Simulation summary

r2SCAN+rVV10 predicts that WCrI6 in R3 has a hole mass in the heaviest direction of 2.24 mₑ, a density-of-states mass of the holes of 2.95 mₑ, a holes' distance to the next band at their edge of 0.43 eV and a holes' least distance to the next band, among the states near their edge of 0.08 eV.
r²SCAN gives TaLa2LiO6 in C2/m a volume of 12.8 Å³ per atom.